First-principles data

Compound  Symmetry  System  Functional  a [angstrom]  b-axis length [angstrom]  c-axis length [angstrom]  Minimum O–O separation [angstrom]
N₇OSi₆  Pm  dopants far apart  DFT (PBEsol)  7.530  5.753  7.627  4.701